First-principles data

| Crystal | System | Theory | Remark | d(Al–C) at the transition state for the bond being cleaved [Å] | Absolute value of the transition-state imaginary frequency, frozen slab [cm^-1] | net charge on the adsorbate at the saddle point (Bader partitioning) [e] | ΔE_ZPE‡ for the forward reaction [eV] |
|---|---|---|---|---|---|---|---|
| the reaction Al(CH3CH(CH2)CH3)2(CH2CHCH2)* → Al(CH3CH(CH2)CH3)2* + CH2CHCH2* on Al-terminated Ni2Al3(10-11) | - | rev-vdW-DF2 | - | 2.85 | 15 | -1.84 | -0.01 |
| surface step Al(C2H5)Cl2* → AlCl2* + C2H5* on aluminum/copper-terminated θ-CuAl2(101) | - | rev-vdW-DF2 | - | 2.20 | 358 | -0.37 | -0.04 |
| AlH(CH3)2* → AlH(CH3)* + CH3* on Al-terminated RuAl(100) with 11.2 CO nm⁻² preadsorbed | 1.07 nm² surface supercell | rev-vdW-DF2 | the layer rearranges into a higher form than its reference, and a lower one may exist; the barrier may be too low, as DFT didn't follow the whole path | 3.16 | 57 | 0.90 | 0.01 |
| the reaction Al(CH3)3Cl* → Al(CH3)2Cl* + CH3* on Ru(0001) | - | rev-vdW-DF2 | - | 2.83 | 98 | 0.03 | -0.01 |